Calculations on Nb2Rh2GaBi intermetallic (#122) with DFT (PBEsol) yield a softest optical mode frequency at q = 0 (negative if unstable) of 83.49 cm^-1. With DFT (PBEsol), we obtain for the manganese titanium sulfide Mn2TiS4 (#8) a density of states within about 0.2 eV of the Fermi energy of 0.692 states/eV per atom, a degree of spin polarisation around EF of -20.85 % and a largest local spin magnetic moment μ_spin of 1.541 μB.